Computed values

Within r2SCAN on HSE06 geometries, Tc on Ge's site in rutile GeO2 (P42/mnm) (charge +2, spin 1/2, about D2h symmetry, nucleus: Ge with 6 O at 1.85 to 1.99 Å, 3.5 Å from the atom with the most spin, mean of 4 alike) (remark: the isotropic part lacks core polarization) is found to have a ⁷³Ge isotropic HF parameter a of -4.54 MHz and a b(⁷³Ge) (hyperfine tensor with A∥ = a + 2b) of -0.35 MHz.

Within HSE06, a Va_Ge-N_Ge pair in germanium-I (at the measured lattice, charge -2, spin 1/2, about Cs symmetry, nucleus: Ge with 4 Ge at 2.45 to 2.49 Å, 4.33 Å from the atom with the most spin, mean of 2 alike) (remark: probably depends on the cell's size; sensitive to the k-mesh; the isotropic part lacks core polarization) is found to have a ⁷³Ge isotropic HF parameter a of -10.5 MHz and a b(⁷³Ge) (hyperfine tensor with A∥ = a + 2b) of -2.11 MHz.